## 0.25 ML O(hcp)/Ru(0001)-(2×2), Si atom (bonded to H, and to O and 2 Ru of the surface) of intact adsorbed SiH2, 0.99 nm⁻² coverage
PBEsol ΔSCF on r²SCAN+rVV10 geometries results
remark: its lab check passed, but had no case like this; a bond of the surface opens
Si 2p3/2 core-level binding energy (CLBE, Fermi-level reference, aligned to one measured peak): 99.73 eV

## bilayer of GaSe-type GaInSe2 (Se-Ga-In-Se from the bottom) on GaSe-type GaInSe2 (Se-In-Ga-Se from the bottom) in AbbA BaaB stacking, stacking sequence read from the bottom up, capital letters denote anions
HSE06 on r²SCAN+rVV10 geometries results
remark: not checked against measurements
calculated energy band gap: 1.93 eV

## elementary step HCOOH(ad) → CHOH(ad) + O(ad) on acac-modified Rh(111) (ligand density 1.9 nm⁻²), 1.57 nm² cell, acac: acetylacetonate
optB88-vdW//rev-vdW-DF2 results
remark: the same calculation in rev-vdW-DF2 missed its lab check on clean surfaces' barriers; the barrier may be too high, as the path starts above the reactants' lowest state
forward barrier E_a,fwd, referenced to the adsorbed reactant: 1.14 eV
reverse barrier height, E_b,rev, from products at infinite separation on the surface: 0.88 eV
E_a,app (from the gas-phase reactant): 0.26 eV

## tetragonal ZrAl₃ (I4/mmm), unsupported (101) film with a thickness of 1.22 nm, made, D0_23, 25 layers, both faces aluminum-terminated, cutting plane 0.49 Å above the next aluminum layer
RPBE on rescaled r²SCAN geometries results
DOS at E_F: 0.666 states/(eV atom)

## trigonal Al₃Ni₂ (P3̄m1), phosphorus interstitial (Pᵢ), energetically most favorable site, gaseous P2 as the P reservoir
PBEsol on rescaled r²SCAN geometries results
remark: not checked against measurements
solution energy without ZPE correction: -0.51 eV
ZPE-corrected solution energy (ZPE from r2SCAN): -0.48 eV

## fifth transition state in the aqueous cleavage of the Si-O bond of SiF3-OSiH3 (a cluster model of SiO2) by NH2OH (by its O), 3 further explicit waters, etchant at 1 mol/L, associative path; at this point: H transfer
B3LYP-D4/C-PCM results
interatomic distance r(Si-O) for the bond to the departing group: 1.815 Å
modulus of the imaginary frequency ω_i: 303 1/cm

## RuAl (Pm-3m), randomly placed W atoms on Al sites, 6.1 per 100 lattice sites, or 12% of the Al sites
PBEsol results
root mean square deviation (RMSD) of atomic positions from the lattice sites: 0.03 Å
maximum principal strain of any cell against the equal-volume ideal crystal, uncertainty up to 2 percentage points: 0.2 %

## β-Si₃N₄(0001) functionalized with NH₂ at 6.0/nm² and NH at 6.0/nm², loss peak (mostly the antisymmetric C-H stretch of CH3 bonded to N; the higher in wavenumber of 2 such) in the infrared difference spectrum (after less before, reacting groups only, field normal to the surface, 20 cm-1 line width) of the step N-Hf(NH2)(NMe2)2* + NH3 → N-Hf(NH2)2(NMe2)* + HNMe2 (earlier: Hf(NMe2)4 binds at N-H and loses NMe2 as HNMe2, then NH3 replaces the grafted group's NMe2 with NH2, releasing HNMe2), 1.5 nm² supercell
r²SCAN+rVV10 results
remark: not checked against measurements; the product may have lower forms
loss of infrared intensity per cell, expressed as that of a single line of equal height: 3.9 km/mol

## NbCl₄(OH₂)⁻ + Cl dissociation channel of electron attachment to an isolated NbCl₅(OH₂) molecule
CCSD(T)//ωB97X-D3(BJ) results
remark: not checked against measurements; a large triples correction
thermochemical threshold E_th(0 K): 0.46 eV

## transition state of the gas-phase ligand exchange Rh(EtCp)(CO)2 + AlCl3 → RhCl(CO)2 + Al(EtCp)Cl2, spin multiplicity 1, reaction step 1/2
ωB97X-D3(BJ) results
distance between the Rh and C atoms whose bond is broken in the reaction: 2.23 Å
Mayer bond order of the reaction's scissile Rh–C bond: 1.18
distance between the Al and Cl atoms whose bond is broken in the reaction: 2.17 Å
Mayer bond order of the reaction's scissile Al–Cl bond: 0.88
r(Rh–Cl) for the bond made in the reaction: 2.92 Å
Mayer bond index of the Rh-Cl bond that the reaction creates: 0.25

## otherwise H-covered Si(001)-2×1, reaction SiH3Cl(g) → SiH2Cl* + H* (dissociative adsorption) at neighbouring atoms of two dimers in one row (bare Si and bare Si), 2.36 nm² cell
HSE06-D3(BJ)//r²SCAN+rVV10 results
remark: not checked against measurements
E_ads before reaction (negative = bound): -0.49 eV
reaction energy ΔE, separated reactants → product: -2.68 eV

## polar orthorhombic Hf₀.₅Zr₀.₅O₂ (space group Pca2₁), Hf₁₆Zr₁₆O₆₄ SQS (one configuration), (101) film strained biaxially by -2%, collective polarization reversal with role reversal of polar and spacer layers
r²SCAN+rVV10 results
mean anion displacement between the two polarization states, relative to the cations: 0.603 Å
anion effective charge Z_eff averaged over its displacement: -1.97 e

## step HCOOH* + Cl* → HCOO* + HCl* on Mo(321) with a preadsorbed Cl coverage of 7.2 nm⁻², 1.11 nm² surface supercell
rev-vdW-DF2 results
remark: the barrier may be too high, as the path starts above the reactants' lowest state; the layer rearranges into a higher form than its reference, and a lower one may exist
stretched O-H bond length in the TS geometry (bond breaking): 1.30 Å
d(H–Cl) at the transition state for the incipient bond: 1.48 Å
abs(ν_imag) at the TS, rigid slab: 218 1/cm
q_Bader(ads) at the TS: -0.67 e
E_ZPE(TS) − E_ZPE(IS): -0.11 eV

## theta-Al2O3 (C2/m), Ga on Al's site next to a vacancy of O, in its lowest form at each charge
r2SCAN results
remark: not checked against measurements
lowest principal elastic dipole moment at charge 0 (positive sign: defect expands the lattice): -6.0 eV
middle principal value of the elastic dipole tensor P_ij at q = 0 (positive = expands the crystal): 1.5 eV
elastic dipole tensor, max. principal value (q = 0, > 0 for expansion): 2.8 eV

## amorphous phase of In-Ga-Zn-O with 1:3:2 cation stoichiometry, Ga atom (bonded to 4 O; 2.30 Å from the defect) at an O vacancy with one H 3.9 Å away (charge -1; as H on metal; the missing O was bonded to 2 Ga and 1 Zn; the metals nearest to the vacant site are Zn at 1.2 Å, Ga at 1.8 Å, Ga at 2.2 Å, Zn at 3.1 Å and Zn at 3.6 Å)
r2SCAN results
remark: such values missed their lab check; a learned potential made the glass; metals trap two of the electrons, and in HSE06 such forms are almost never as stable as charge +1; includes a lasting rearrangement of the glass
⁷¹Ga quadrupolar coupling constant C_Q: 13.7 MHz
asymmetry η_Q of the quadrupole coupling tensor: 0.47

## bixbyite In₂O₃, cadmium-on-indium substitution (Cd_In), In site with C2 symmetry, charge state -1, free-carrier scattering neglected, defect concentration 1 × 10²⁰ cm⁻³
HSE06 (partly with r²SCAN force constants) + T-matrix and Boltzmann transport results
remark: the same calculation in r2SCAN missed its lab check on dopants that give free carriers; the defect's scattering is probably a little low
lattice contribution to the thermal conductivity at 200 K: 20.7 W/m-K
lattice contribution to the thermal conductivity at 400 K: 9.01 W/m-K
lattice contribution to the thermal conductivity at 600 K: 6.07 W/m-K